titanium disilicide in #70, Cd hopping between interstitial positions, axes a < b < c by r2SCAN meta-GGA (remark: not checked against measurements) => migration energy along [100] 0.93 eV, barrier to long-range 3D migration 1.11 eV, solution energy at the highest saddle point, relative to bulk Cd 5.30 eV
niobium trialuminide in #139, Zn diffusion by exchange with a vacancy, on Al's site, paired with a vacancy of Al by r2SCAN meta-GGA (remark: not checked against measurements; activation energies built on it missed their lab check) => migration energy in the (001) plane 1.22 eV, upper bound on the migration barrier for three-dimensional diffusion 1.37 eV, peak energy of the highest impurity–vacancy exchange step, measured from the most strongly bound impurity–vacancy pair 1.22 eV
migration of the complex of substitutional Nb and a vacancy on Al sites along the Σ3 (112) symmetric tilt grain boundary about [11̄0] in CsCl-structured IrAl by r2SCAN meta-GGA (remark: not checked against measurements; a path might leave an antisite behind) => migration barrier along [11̄0] 2.96 eV, lowest activation energy for migration along the boundary minus that in the bulk -0.93 eV, migration barrier in the easiest direction minus the bulk's, plus the segregation energy -1.43 eV
ditungsten nitride in #141, Co hopping between interstitial positions by RPBE on r²SCAN geometries (remark: not checked against measurements; the host's order may not be its lowest; a lower, disordered structure isn't counted) => barrier to long-range 3D migration 1.98 eV, solution energy at the highest saddle point, relative to bulk Co 5.06 eV
Ti2AlC in P63/mmc, Ca migration by the vacancy mechanism, on Al's site, paired with a vacancy of Al by optB86b-vdW on r²SCAN geometries (remark: not checked against measurements; a structure wasn't relaxed in its final electronic state; activation energies built on it missed their lab check) => migration energy in the (001) plane 0.79 eV, peak energy of the highest impurity–vacancy exchange step, measured from the most strongly bound impurity–vacancy pair 0.41 eV
TiSi in Pnma, La migration by the vacancy mechanism, on Si's site, paired with a vacancy of Si, axes b < c < a by PBEsol on r²SCAN geometries (remark: not checked against measurements; activation energies built on it missed their lab check) => migration energy along [010] 2.97 eV, upper bound on Em for in-plane migration in (100) 4.53 eV, upper bound on the migration barrier for three-dimensional diffusion 4.56 eV, peak energy of the highest impurity–vacancy exchange step, measured from the most strongly bound impurity–vacancy pair 2.97 eV
tantalum diboride in #191, W diffusion by exchange with a vacancy, on Ta's site, paired with a vacancy of Ta by PBEsol on r²SCAN geometries (remark: not checked against measurements; activation energies built on it missed their lab check) => migration energy in the (001) plane 5.99 eV, upper bound on the migration barrier for three-dimensional diffusion 8.59 eV, peak energy of the highest impurity–vacancy exchange step, measured from the most strongly bound impurity–vacancy pair 5.49 eV
vanadium mononitride in #187, Li hopping between interstitial positions by RPBE on r²SCAN geometries (remark: not checked against measurements; a structure wasn't relaxed in its final electronic state) => migration energy along [001] 3.46 eV, upper bound on the migration barrier for three-dimensional diffusion 4.28 eV, solution energy at the highest saddle point, relative to bulk Li 6.80 eV
TaN in P-62m, Ga migration by the interstitial mechanism by PBEsol on r²SCAN geometries (remark: not checked against measurements) => migration energy along [001] 2.92 eV, upper bound on the migration barrier for three-dimensional diffusion 3.25 eV, relative energy of the true interstitial configuration, referenced to the most stable configuration with the atom on a host site 1.76 eV, diffusion barrier between interstitial sites, excluding paths that rest on a host atom's site 1.16 eV
Ti2N in P42/mnm, Na migration by the vacancy mechanism, on Ti's site, paired with a vacancy of Ti by PBEsol on r²SCAN geometries (remark: not checked against measurements; activation energies built on it missed their lab check) => migration energy along [001] 2.34 eV, upper bound on the migration barrier for three-dimensional diffusion 2.61 eV, peak energy of the highest impurity–vacancy exchange step, measured from the most strongly bound impurity–vacancy pair 0.84 eV
ruthenium monoaluminide in #221, Y diffusion by exchange with a vacancy, on Al's site, paired with a vacancy of Al by PBEsol on r²SCAN geometries (remark: not checked against measurements; a structure wasn't relaxed in its final electronic state; an upper bound; activation energies built on it missed their lab check) => barrier to long-range 3D migration 3.58 eV, peak energy of the highest impurity–vacancy exchange step, measured from the most strongly bound impurity–vacancy pair 2.57 eV
molybdenum monophosphide in #187, Mn hopping between interstitial positions by RPBE on r²SCAN geometries (remark: not checked against measurements) => migration energy along [001] 1.16 eV, barrier to long-range 3D migration 2.28 eV, solution energy at the highest saddle point, relative to bulk Mn 4.91 eV